DFT results

Formula & Space group & Case & Method & Remark & Result \\
\hline
SiO2 on (001)-oriented Si & - & O vacancy (charge 0; 3.1 Å into the amorphous SiO2 from the interface; nearest its centre are Si at 1.4 Å, Si at 1.4 Å and O at 2.3 Å) in a stack & PBEsol on HSE06 geometries & atoms' shifts narrowly missed their lab check; one small model of the interface & initial-state O 1s binding energy shift due to the defect, for a single atom 2.7 Å from the defect centre -0.10 eV; initial-state Si 2p binding energy shift due to the defect, for a single atom 3.3 Å from the defect centre -0.12 eV; initial-state O 1s binding energy shift due to the defect, for a single atom 3.4 Å from the defect centre -0.01 eV; mean initial-state Si 2p core-electron binding energy shift (ΔCEBE) induced by the defect on 2 atoms lying 3.7 Å from its centre, the lower in value of 2 classes at that radius 0.05 eV; initial-state Si 2p core-level shift (CLS) in binding energy due to the defect for a single atom at 3.7 Å from its centre (higher in value of 2 inequivalent sites there) 0.09 eV; initial-state O 1s binding energy shift due to the defect, for a single atom 3.9 Å from the defect centre -0.06 eV \\
gaseous InMe & - & name: methylindium & B2GP-PLYP-D3(BJ)//ωB97X-D3(BJ) & not checked against measurements & vertical IE 7.51 eV; adiabatic ionisation potential (AIP) 7.32 eV \\
NH2-terminated α-cristobalite SiO2(101) (4.9 NH2/nm²) & - & band of the antisymmetric C-H stretch of CH3 bonded to C (5 modes per cell) at the reacting site after the step N-H* + Hf(NEtMe)4 → N-Hf(NEtMe)3* + HNEtMe, lateral cell size 1.6 nm² & r2SCAN+rVV10 & such values missed their lab check in r2SCAN+rVV10; one of several forms of this termination; the product may have lower forms & harmonic wavenumber of the lowest mode in the band 3078 cm^-1; harmonic wavenumber of the highest mode in the band 3103 cm^-1; harmonic wavenumber for polarization perpendicular to the surface 3092 cm^-1; harmonic frequency for in-plane polarization 3084 cm^-1 \\
zinc-blende gallium(III) arsenide & F-43m & nitrogen–vacancy pair moving on the arsenic sublattice, path: the lowest for long-range travel, charge +1 & DFT (r2SCAN) & a rival form or path lies close; this method missed its lab check & migration volume ΔV_m = ∂E_m/∂P 9.3 Å3; lowest slope of migration energy vs. tensile biaxial strain in the (001) plane among hop orientations -75 meV/%; highest slope of migration energy vs. tensile biaxial strain in the (001) plane among hop orientations -5 meV/%; minimum strain derivative of the migration barrier over orientations, uniaxial stress along [110] (tensile strain positive) -93 meV/%; largest (most positive) strain coefficient of the migration energy among orientations, under uniaxial tension along [110] 53 meV/% \\
β-Si3N4(0001) with NH2 and NH coverages of 6.0 and 6.0 nm⁻² & - & recoil ejection of NH from the surface, recoil: 11.26 eV to whole NH, direction: outward normal, N-Si bonds to surface: 2, depth of group's N below highest atom: 2.35 Å, cell: 1.50 nm², temperature: 0 K, one trajectory & r2SCAN molecular dynamics & - & ΔE_pot(t = 71.56 fs) 9.63 eV; ΔE_pot(t = 98.56 fs) 8.38 eV; ΔE_pot(t = 124.04 fs) 8.03 eV \\
the reaction SiHCl2* → SiCl2* + H* on Si-terminated IrSi(011) (axes b < a < c) & - & - & optB88-vdW//rev-vdW-DF2 & the same calculation in rev-vdW-DF2 missed its lab check; a lower path, on which other bonds change too, may exist & transition-state energy relative to the adsorbed reactant 0.39 eV \\
bare NiAl(110) & - & N atom (bonded to 2 C and Al, and to Al of the surface; one of 2 alike) of intact adsorbed Al(NMe2)3, coverage 1.08 per nm² & r2SCAN ΔSCF on r2SCAN+rVV10 geometries & its lab check passed, but had no case like this & N 1s core-level binding energy relative to E_F (calibrated against one experimental peak) 398.49 eV \\
monoclinic HfO2 & P21/c & interstitial Mo, charge +2, spin 1, about Ci symmetry & r2SCAN on HSE06 geometries & the ground state is unsure & total net spin on hafnium atoms 0.03 electrons; total net spin on molybdenum atoms 1.53 electrons; total net spin on oxygen atoms 0.44 electrons \\
gas-phase dissociation Mo(NtBu)(NMe2)2⁻ → Mo(NMe2)2 + NtBu⁻ & - & - & ωB97M-V//ωB97X-D3(BJ) & not checked against measurements; the double hybrid and the other functionals disagree & dissociation energy D_0 4.97 eV \\
bare W(110) & - & C atom (bonded to 3 H and N; one of 3 alike) of intact adsorbed NMe3, coverage 0.88 per nm² & RPBE ΔSCF on r2SCAN+rVV10 geometries & its lab check passed, but had no case like this & C 1s core-level binding energy relative to E_F (calibrated against one experimental peak) 285.67 eV \\
Heusler Ni2VAl & - & - & TASK & not checked against measurements; the lattice has imaginary phonons at 295 K in one or more functionals & G/A (ballistic) across (001) 0.636 ×10¹⁵ S/m²; G/A (ballistic) across (110) 0.668 ×10¹⁵ S/m²; G/A (ballistic) across (111) 0.696 ×10¹⁵ S/m²; orientation-averaged ballistic conductance per unit area 0.670 ×10¹⁵ S/m² \\
gaseous Cr(OH) & - & name: hydroxochromium & binary-encounter-Bethe (BEB) theory on Hartree-Fock orbitals with an ωB97M-V threshold & not checked against measurements; Hartree-Fock's electronic state may differ from DFT's & Maxwellian electron-impact ionization rate coefficient at T_e = 2 eV 4.9e-16 m³/s; Maxwellian electron-impact ionization rate coefficient at T_e = 3 eV 2.5e-15 m³/s; Maxwellian electron-impact ionization rate coefficient at T_e = 5 eV 1.2e-14 m³/s; Maxwellian electron-impact ionization rate coefficient at T_e = 10 eV 4.6e-14 m³/s \\
3C-gallium(III) phosphide & - & La_Ga center, charge state q = 0 & HSE06 (partly with r2SCAN force constants) + T-matrix & not checked against measurements; from a small supercell, whose images affect the defect strongly & frequency of resonant phonon scattering 1.2 THz \\
the gas-phase reaction HfI4 + Si(OOH)(OSiH3)3 → Hf(OOSi(OSiH3)3)I3 + HI & - & second reactant: a molecular model of a hydroperoxide; surface modeled: silica & transition-state theory with Eckart tunneling on ωB97M-V//ωB97X-D3(BJ) & not checked against measurements; another of the model's groups binds in the highest saddle, which may lie too low; overstated, as the saddle lies below the reactants & log10 k at 100 °C (high-pressure limit, k in cm³ molecule⁻¹ s⁻¹) -13.3; log10 k at 200 °C (high-pressure limit, k in cm³ molecule⁻¹ s⁻¹) -14.1; log10 k at 300 °C (high-pressure limit, k in cm³ molecule⁻¹ s⁻¹) -14.5; log10 k at 400 °C (high-pressure limit, k in cm³ molecule⁻¹ s⁻¹) -14.8 \\
gaseous Se(SiH3)2 & - & name: bis(silyl)selenium & ωB97M-V//ωB97X-D3(BJ) & - & ΔE for cation relaxation from the neutral equilibrium structure -0.34 eV \\
Al,Ga-codoped polar orthorhombic (Pca2_1) Hf0.5Zr0.5O2 with Al on 6.25% and Ga on 6.25% of the cation sites and compensating vacancies on 3.12% of the O sites & - & zero stress, single Hf14Zr14Al2Ga2O62 SQS, homogeneous polarization switching via Pbcm, O ions crossing the cation planes & r2SCAN+rVV10 & the polar phase is strongly distorted; includes an atom's hop to another site & mean anion shift relative to the cation sublattice 0.824 angstrom; path-averaged effective charge of an anion -2.01 e \\
F/a-Al2O3 at 7.2 F atoms nm⁻² & - & surface O atom (bonded to 2 Al, and to B of the adsorbate; 0.3 Å below the adsorbate-free surface's top heavy atom) beside intact adsorbed BCl3, adsorption density 0.90 nm⁻² & r2SCAN ΔSCF on r2SCAN+rVV10 geometries & its lab check passed, but had no case like this; one small patch, and a learned potential made the glass; the surface is metastable, as it has a lower form; partly dissociated, with a bond stretched by over 18%; at best metastable, as a reacted form is lower; a bond of the surface opens & E_B(O 1s) (adsorbate-free surface E_vac = 0, calibrated to one experimental line) 538.30 eV; XPS chemical shift of O 1s from the substrate component 0.58 eV; O 1s core-level shift excluding final-state screening, relative to the same line of the substrate 0.11 eV; final-state term of ΔE_B(O 1s) relative to the substrate peak 0.47 eV \\
8-formula-unit anatase TiO2 cell containing 2 Y_Ti and 2 Cl_O & - & most stable ordering identified (P-1), optimized at zero stress, undistorted anatase axes labeled so that a ≤ b, single-domain state at 0 K and fixed strain & DFT (PBEsol) & the same calculation in r2SCAN+rVV10 missed its lab check; functionals give different forms of the anatase cell & b-axis large-signal dielectric constant κ for a ±1 MV/cm field swing 61.9; induced polarisation along the b axis at 1 MV/cm 5.39 μC/cm²; dielectric energy density at an applied field of 1 MV/cm in the b direction 2.84 J/cm³ \\
silicon (100) surface, 2×1 dimer reconstruction, with one hydrogen atom on each dimer atom & - & reaction Hf(MeCp)2Me(OMe) → Hf(MeCp)2(OMe)* + Me* (opening one of the surface's Si-Si bonds; Hf(MeCp)2Me(OMe) = methoxo(methyl)bis(methylcyclopentadienyl)hafnium), in-plane cell area 1.18 nm², pressure of the gas 10 Pa & transition-state theory on HSE06-D3(BJ)//r2SCAN+rVV10 & r2SCAN+rVV10 missed its lab check on sticking probabilities; from a constrained structure, not a true saddle; with estimated vibrations & log10 of the first-order rate constant for reaction of the adsorbed species, in s⁻¹, at 250 °C -0.3 \\
wurtzite ZnO with Mg on 33.3% of the cation sites & - & (0001) film at -1% biaxial strain, one quasi-random Zn32Mg16O48 cell & DFT (r2SCAN) & not checked against measurements & a 3.215 angstrom; unit-cell edge c 5.228 angstrom \\
gaseous FeCpH(CO)2 & - & name: dicarbonyl(cyclopentadienyl)hydridoiron & ωB97M-V without VV10//ωB97X-D3(BJ) & not checked against measurements & isotropic static electronic polarizability 15.8 Å3 \\
clean Mo(110) surface & - & MoCl5 adsorbed on a full inhibitor layer of HCOOH (bound by HCOOH → CHO2* + ½ H2; 7.2 per nm²), lateral cell area: 1.54 nm² & r2SCAN+rVV10 & not checked against measurements; the adsorbed precursor is ionized, so this holds only at about one per cell & ΔE_ads for the molecularly adsorbed state (negative = stable) -1.79 eV \\
the (100) twin boundary in monoclinic ZrO2 & - & - & DFT (r2SCAN) & from thin grains and few k-points, so it can be tenths of an eV off & topmost occupied level with respect to the bulk VBM 0.01 eV; energy of the lowest empty state relative to the bulk conduction-band edge 0.00 eV \\
vacant O site near the interface of (001)-oriented monoclinic HfO2 on amorphous SiO2 & - & at a depth of 2.0 Å in amorphous SiO2 from interface 1, 2-fold coordinated by Si & hybrid DFT (HSE06) & one site in one model; a metastable level; this method missed its lab check & E_t − E_V (+2/+1, m-HfO2) 4.26 eV; (+2/+1) charge transition level below the CBM of monoclinic HfO2 1.42 eV; thermodynamic charge-state transition energy (+2/+1) measured from the valence band top of amorphous SiO2 4.81 eV; thermodynamic transition level (+2/+1), energy below the conduction band minimum of amorphous SiO2 2.66 eV \\
CH3NH adsorbed on Ni/Si-terminated NiSi(010) (axes b < a < c) & - & - & RPBE//rev-vdW-DF2 & the same calculation in rev-vdW-DF2 missed its lab check & formation energy relative to CH4(g), NH3(g) and H2(g) 0.61 eV \\
amorphous InGaZnO4 (a-InGaZnO4) & - & Ga atom (bonded to 4 O; 3.46 Å from the defect) at an O vacancy (charge 0; the missing O was bonded to 2 In and 1 Zn; nearest metals Zn at 1.7 Å, In at 1.8 Å, In at 2.2 Å, Zn at 2.7 Å and Zn at 3.1 Å) & HSE06 on r2SCAN geometries & such values missed their lab check; a learned potential made the glass & ⁷¹Ga quadrupole coupling constant (C_Q) 13.9 MHz \\
wurtzite GaN containing 8.33 at.% scandium relative to total cations & - & (0001)-oriented film at 0% biaxial strain, single Ga44Sc4N48 special quasirandom structure & DFT (r2SCAN) & not checked against measurements & ε_11^S (static, ⊥ c) 9.90; c-axis static dielectric constant, strain-clamped 11.19 \\
the aqueous cleavage of the Si-O bond of C8H24O4Si4 (SMILES C[Si]1(C)O[Si](C)(C)O[Si:1](C)(C)[O:2][Si](C)(C)O1, between its mapped atoms) by acid hydrolysis with H3O⁺ & - & 3 further explicit waters, etchant at 1 mol/L, an alternative to the lowest path found, direct path with no adduct & r2SCAN-D4/SMD//B3LYP-D4 & this method missed its lab check; probably too high, as the hydronium must stay beside the bond & overall free-energy barrier ΔG‡ (25 °C, largest climb from the reactants or any earlier minimum) 104.2 kJ/mol \\
gas-phase ion-pair formation e⁻ + Zr(NH2)(NMe2)2 → Zr(NMe2)2⁺ + NH2⁻ + e⁻ & - & - & B2GP-PLYP-D3(BJ)//ωB97X-D3(BJ) & not checked against measurements & thermochemical threshold at 0 K 9.19 eV \\
gaseous HfCl3(NHtBu)⁻ & - & doublet, anion of: (tert-butylamido)trichlorohafnium & ωB97X-D3(BJ) & - & zero point energy (ZPE) 3.822 eV \\
the reaction Rh(CH2CHCHCH2)Cp(g) + 1/2 CH3CH(CH3)OH(g) → Rh(s) + CpH(g) + 1/2 CH3C(CH2)OH(g) + CH2CHCHCH2(g) & - & - & rev-vdW-DF2 & this method missed its lab check, putting depositions too far uphill & electronic reaction energy ΔE_r 0.48 eV; reaction free energy at 200 °C with each gas at 1 bar -0.48 eV; reaction free energy at 300 °C with each gas at 1 bar -0.67 eV; reaction free energy at 400 °C with each gas at 1 bar -0.85 eV \\
oxygen vacancy in amorphous In–Ga–O (In:Ga = 1:2) & - & structure 3, 180 atoms per cell, E_F = E_C, μ = ½E(O2) & HISS & a learned potential made the glass; not checked against measurements & formation energy of the energetically most favourable site, charge +2 3.61 eV; formation energy of the energetically most favourable site, charge 0 3.26 eV \\